First-principles data

GaB₂N₂P (#119), under biaxial strain of -1.5% in the (110) plane, other dimensions fixed
functional: SCAN
ΔE vs. the undeformed cell: 7.944 meV atom⁻¹
average in-plane stress (σxx + σyy)/2 (tensile > 0): -8.670 GPa

Al2GaB2P5 (Cm), +1.5% uniaxial strain along [010]
functional: LDA
ΔE vs. the undeformed cell: 2.018 meV atom⁻¹
σ_uniaxial (tensile > 0): 2.656 GPa

LaPt₄Al₃ (#166), under biaxial strain of +2.25% in the (11-20) plane, other dimensions fixed
functional: PET-OMat-S (machine-learned potential)
ΔE vs. the undeformed cell: 14.95 meV atom⁻¹
average in-plane stress (σxx + σyy)/2 (tensile > 0): 5.608 GPa

RuN2 (Pnnm), +1.5% uniaxial strain along [001]
functional: PBEsol
ΔE vs. the undeformed cell: 2.400 meV atom⁻¹
σ_uniaxial (tensile > 0): 5.760 GPa